Simulation summary

- In9GaSn2 (P4/mmm), neutral Sn vacancy, 24-atom cell, from the pure elements: vdW-DF-cx (remark: doubtful: it includes the strain energy of another functional's geometry) formation energy 0.4 eV